Calculations on indium monophosphide (+2% isotropic strain within the (111) plane) with PET-OMat-S (machine-learned potential) yield an energy difference ΔE with respect to the unstrained lattice of 8.144 meV atom⁻¹ and an average in-plane stress (σxx + σyy)/2 (tensile > 0) of 2.398 GPa.